Formula & Case & Method & Remark & Shortest Zn-Ti distance from the solute [angstrom] & Shortest Zn-W distance from the solute [angstrom] & Shortest Zn-N distance from the solute [angstrom] & Q$_{Bader}$(Zn solute) [e] & Atomic volume of the Zn solute (Voronoi) [Å³] \\
\hline
Zn at the coincidence interface of W(001) with TiN(001) & most stable site, one solute atom per 0.80 nm², matched at 8:9 surface cells, rotated by 45°, TiN strained by -0.2% and -0.2% & r2SCAN & an idealized interface, with no sites tried inside the TiN & 2.55 & 2.57 & 3.12 & -0.38 & 15.6 \\